Within BEEF-vdW on rescaled rev-vdW-DF2 geometries, one tantalum atom incorporated in delta-phase Ni₂Si at the nickel lattice site 4.4 Å below the (100) surface terminated by nickel (axis convention b < a < c) (remark: the same calculation in rev-vdW-DF2 missed its lab check on pure metals; the clean slab may be magnetic; run without spin, though it may be magnetic) is found to have an energy to replace one nickel atom with tantalum, using solid tantalum and ferromagnetic solid nickel as reservoirs of 0.97 eV. Within RPBE on rescaled rev-vdW-DF2 geometries, one Cu-for-Si substitution 4.2 Å deep in TaSi₂(101̄2) with Si termination (remark: the same calculation in rev-vdW-DF2 missed its lab check on pure metals) is found to have a Cu_Si defect formation energy with chemical potentials from solid Cu and solid Si of 1.26 eV. Zn_Al in RuAl(100) (Al-terminated, top-plane site) was studied in BEEF-vdW on rescaled rev-vdW-DF2 geometries (remark: the same calculation in rev-vdW-DF2 missed its lab check on pure metals), where its Zn_Al defect formation energy with chemical potentials from solid Zn and solid Al equals 0.60 eV and its ΔE_seg (this site minus the equivalent site at 5.8 Å depth) equals -1.13 eV. one Ti atom filling a monovacancy 3.6 Å beneath the Cu(100) surface was studied in r2SCAN+rVV10 on rescaled rev-vdW-DF2 geometries (remark: the same calculation in rev-vdW-DF2 missed its lab check on pure metals), where its Ti_Cu defect formation energy with chemical potentials from solid Ti and solid Cu equals 0.26 eV and its ΔE_seg (this site minus the equivalent site at 5.4 Å depth) equals 0.09 eV. Within rev-vdW-DF2, Cu substituting for one Ru atom at a depth of 2.2 Å in Ru/Si-terminated RuSi(110) (CsCl structure) (remark: this method missed its lab check on pure metals) is found to have a Cu_Ru defect formation energy with chemical potentials from solid Cu and solid Ru of 1.60 eV and a ΔE_seg (this site minus the equivalent site at 4.2 Å depth) of -0.56 eV. Within RPBE on rescaled rev-vdW-DF2 geometries, substitutional Mo on one Si site 0.5 Å below the Si-terminated (112) surface of tetragonal MoSi₂ (remark: the same calculation in rev-vdW-DF2 missed its lab check on pure metals; metastable, as a structure with a displaced host atom lies lower) is found to have a Mo_Si defect formation energy with chemical potentials from solid Mo and solid Si of 1.65 eV and a ΔE_seg (this site minus the equivalent site at 4.4 Å depth) of -0.53 eV. one Sn dopant at a first-layer Mo lattice site of the Mo(100) slab was studied in RPBE on rescaled rev-vdW-DF2 geometries (remark: the same calculation in rev-vdW-DF2 missed its lab check on pure metals), where its ΔE_sub for host + α-Sn(s) → Sn-substituted host + Mo(s) equals -1.78 eV and its ΔE_seg (this site minus the equivalent site at 4.6 Å depth) equals -2.93 eV. In in place of one Co atom in the top plane of the ferromagnetic Co(0001) surface (In displaced from the lattice site after relaxation) was studied in RPBE on rescaled rev-vdW-DF2 geometries (remark: the same calculation in rev-vdW-DF2 missed its lab check on pure metals), where its substitutional formation energy E_f (μ_In from gaseous InH₃ minus 3/2 H₂, μ_Co from ferromagnetic solid Co) equals -2.42 eV and its ΔE_seg (this site minus the equivalent site at 4.0 Å depth) equals -1.91 eV. Ni in place of one Al atom 4.4 Å below the Al/Ir-terminated IrAl(110) surface was studied in r2SCAN+rVV10 on rescaled rev-vdW-DF2 geometries (remark: the same calculation in rev-vdW-DF2 missed its lab check on pure metals), where its energy change on replacing one Al with Ni (solid Al and ferromagnetic solid Ni reservoirs) equals 2.55 eV. Within BEEF-vdW on rescaled rev-vdW-DF2 geometries, one Ti dopant at a first-layer Pd lattice site of the Pd(111) slab (remark: the same calculation in rev-vdW-DF2 missed its lab check on pure metals) is found to have a Ti_Pd defect formation energy with chemical potentials from solid Ti and solid Pd of -2.58 eV and a ΔE_seg (this site minus the equivalent site at 4.5 Å depth) of 0.58 eV. In in place of one Si atom in the top plane of the Si-terminated CoSi2(111) surface was studied in BEEF-vdW on rescaled rev-vdW-DF2 geometries (remark: the same calculation in rev-vdW-DF2 missed its lab check on pure metals; the thin clean slab is slightly more stable with its upper planes slid), where its E_form(In_Si) with respect to InH₃(g) − 3/2 H₂(g) and solid Si equals -1.76 eV and its ΔE_seg (this site minus the equivalent site at 6.1 Å depth) equals -1.83 eV. C in place of one Si atom 3.0 Å below the Si-terminated NiSi2(111) surface (C relaxes off the site) was studied in RPBE on rescaled rev-vdW-DF2 geometries (remark: the same calculation in rev-vdW-DF2 missed its lab check on pure metals; a whole plane shifted sideways, so it may depend on the slab's size), where its energy cost of replacing one silicon atom by carbon, relative to gaseous CH₄ less 2 H₂ and to solid silicon equals 5.06 eV. Within BEEF-vdW on rescaled rev-vdW-DF2 geometries, Nb in place of one Si atom 4.9 Å below the Ni/Si-terminated NiSi(111) surface (axes b < a < c) (remark: the same calculation in rev-vdW-DF2 missed its lab check on pure metals) is found to have a Nb_Si defect formation energy with chemical potentials from solid Nb and solid Si of 1.51 eV. Al substituting for one Ru atom 3.9 Å beneath the stepped Ru(101̄5) surface was studied in BEEF-vdW on rescaled rev-vdW-DF2 geometries (remark: the same calculation in rev-vdW-DF2 missed its lab check on pure metals), where its Al_Ru defect formation energy with chemical potentials from solid Al and solid Ru equals -0.80 eV. one Si atom filling a monovacancy 1.8 Å beneath the Rh(100) surface was studied in RPBE on rescaled rev-vdW-DF2 geometries (remark: the same calculation in rev-vdW-DF2 missed its lab check on pure metals), where its Si_Rh defect formation energy with chemical potentials from solid Si and solid Rh equals -1.45 eV and its ΔE_seg (this site minus the equivalent site at 3.7 Å depth) equals -0.33 eV. Zn in place of one Al atom in the top plane of the Al-terminated γ-TiAl(110) surface (indices of the four-atom cell) was studied in rev-vdW-DF2 (remark: this method missed its lab check on pure metals), where its Zn_Al defect formation energy with chemical potentials from solid Zn and solid Al equals 0.23 eV and its ΔE_seg (this site minus the equivalent site at 5.5 Å depth) equals -0.17 eV. Within BEEF-vdW on rescaled rev-vdW-DF2 geometries, Si in place of one N atom 2.4 Å below the N-terminated ε-TaN(10-11) surface (remark: the same calculation in rev-vdW-DF2 missed its lab check on pure metals) is found to have a substitution energy (Si taken from solid Si, N returned to gaseous NH3 minus 3/2 H2) of 4.86 eV and a ΔE_seg (this site minus the equivalent site at 4.8 Å depth) of -0.45 eV. Pt in place of one Ni atom 4.2 Å below the Al/Ni-terminated NiAl(110) surface was studied in BEEF-vdW on rescaled rev-vdW-DF2 geometries (remark: the same calculation in rev-vdW-DF2 missed its lab check on pure metals), where its energy to replace one nickel atom with platinum, using solid platinum and ferromagnetic solid nickel as reservoirs equals -0.40 eV. Si-terminated MnP-type RhSi(011) with N substituted for one Rh atom 0.5 Å below the surface (b < a < c setting, N relaxes off-site) was studied in r2SCAN+rVV10 on rescaled rev-vdW-DF2 geometries (remark: the same calculation in rev-vdW-DF2 missed its lab check on pure metals), where its E_form(N_Rh) with respect to NH₃(g) − 3/2 H₂(g) and solid Rh equals 3.04 eV and its ΔE_seg (this site minus the equivalent site at 3.3 Å depth) equals -0.54 eV. aluminum in place of an palladium atom in amorphous Pd₈₀Si₂₀ (averaged over sites) was studied in PBEsol on r2SCAN geometries (remark: not checked against measurements; a learned potential made the glass), where its substitution energy with bulk Al and bulk Pd as reference states equals -0.96 eV. Within rev-vdW-DF2, Br in place of one Mo atom 2.4 Å below the Si-terminated Mo3Si(110) surface (remark: this method missed its lab check on pure metals; metastable, as a structure with a displaced host atom lies over 1 eV lower) is found to have an energy to replace one molybdenum atom with bromine, referred to gaseous HBr less half a molecule of H₂ and to solid molybdenum of 4.58 eV and a ΔE_seg (this site minus the equivalent site at 4.1 Å depth) of 0.09 eV. S_Al in CuAl₂(001) (θ phase, Al termination, depth 2.3 Å) (S displaced from the lattice site after relaxation) was studied in rev-vdW-DF2 (remark: this method missed its lab check on pure metals; metastable, as the impurity lies over 1 eV lower away from the site), where its E_sub (S from H₂S(g) − H₂(g), Al to Al(s)) equals 0.44 eV and its ΔE_seg (this site minus the equivalent site at 4.7 Å depth) equals 0.03 eV. the NbSi₂(101̄2) slab with one As atom substituted at the Nb site 4.1 Å below its Si-terminated surface was studied in r2SCAN+rVV10 on rescaled rev-vdW-DF2 geometries (remark: the same calculation in rev-vdW-DF2 missed its lab check on pure metals; metastable, as a structure with a displaced host atom lies lower), where its E_form(As_Nb) with respect to AsH₃(g) − 3/2 H₂(g) and solid Nb equals 4.00 eV. Within BEEF-vdW on rescaled rev-vdW-DF2 geometries, the Ru_Co defect 0.1 Å beneath the Co/Si-terminated (100) surface of CoSi (remark: the same calculation in rev-vdW-DF2 missed its lab check on pure metals; the clean slab may be magnetic) is found to have an energy to replace one cobalt atom with ruthenium, using solid ruthenium and ferromagnetic solid cobalt as reservoirs of -0.11 eV. Within r2SCAN+rVV10 on rescaled rev-vdW-DF2 geometries, W_Si in the topmost plane of tetragonal WSi₂(112) (Si termination) (remark: the same calculation in rev-vdW-DF2 missed its lab check on pure metals) is found to have a W_Si defect formation energy with chemical potentials from solid W and solid Si of 2.68 eV and a ΔE_seg (this site minus the equivalent site at 4.4 Å depth) of 0.15 eV. Within RPBE on rescaled rev-vdW-DF2 geometries, one Ta dopant at a first-layer W lattice site of the W(100) slab (remark: the same calculation in rev-vdW-DF2 missed its lab check on pure metals; a whole plane shifted sideways, so it may depend on the slab's size) is found to have a Ta_W defect formation energy with chemical potentials from solid Ta and solid W of -0.66 eV and a ΔE_seg (this site minus the equivalent site at 4.6 Å depth) of -0.40 eV. Within BEEF-vdW on rescaled rev-vdW-DF2 geometries, substitutional P on the Si site 2.8 Å below the Si/Ti-terminated C54-TiSi₂(131) surface (lattice constants ordered a < b < c) (remark: the same calculation in rev-vdW-DF2 missed its lab check on pure metals) is found to have an E_form(P_Si) with respect to PH₃(g) − 3/2 H₂(g) and solid Si of -0.55 eV and a ΔE_seg (this site minus the equivalent site at 4.6 Å depth) of 0.01 eV. Within rev-vdW-DF2, the IrSi(011) slab with one Ta atom substituted at the Ir site 0.6 Å below its Si-terminated surface (axis convention b < a < c) (remark: this method missed its lab check on pure metals) is found to have a Ta_Ir defect formation energy with chemical potentials from solid Ta and solid Ir of 1.27 eV and a ΔE_seg (this site minus the equivalent site at 3.5 Å depth) of 0.57 eV. Within r2SCAN+rVV10 on rescaled rev-vdW-DF2 geometries, a single Br-for-Rh substitution 2.3 Å under the mixed Al–Rh termination of RhAl(110) (remark: the same calculation in rev-vdW-DF2 missed its lab check on pure metals; metastable, as the impurity lies over 1 eV lower away from the site) is found to have an energy to replace one rhodium atom with bromine, referred to gaseous HBr less half a molecule of H₂ and to solid rhodium of 5.43 eV and a ΔE_seg (this site minus the equivalent site at 4.3 Å depth) of -1.23 eV. F in place of one Al atom 1.1 Å below the Al-terminated Al3Ti(110) surface (F relaxes off the site) was studied in BEEF-vdW on rescaled rev-vdW-DF2 geometries (remark: the same calculation in rev-vdW-DF2 missed its lab check on pure metals), where its energy to replace one aluminum atom with fluorine, referred to gaseous HF less half a molecule of H₂ and to solid aluminum equals 0.64 eV and its ΔE_seg (this site minus the equivalent site at 4.0 Å depth) equals -1.10 eV. Within r2SCAN+rVV10 on rescaled rev-vdW-DF2 geometries, one In atom filling a monovacancy 2.2 Å beneath the Ir(111) surface (remark: the same calculation in rev-vdW-DF2 missed its lab check on pure metals) is found to have an E_form(In_Ir) with respect to InH₃(g) − 3/2 H₂(g) and solid Ir of -1.77 eV and a ΔE_seg (this site minus the equivalent site at 4.4 Å depth) of -0.33 eV. Within RPBE on rescaled rev-vdW-DF2 geometries, Hf in place of one Al atom 2.1 Å below the Al/Co-terminated CoAl(110) surface (remark: the same calculation in rev-vdW-DF2 missed its lab check on pure metals) is found to have a Hf_Al defect formation energy with chemical potentials from solid Hf and solid Al of 0.32 eV and a ΔE_seg (this site minus the equivalent site at 4.1 Å depth) of -0.23 eV.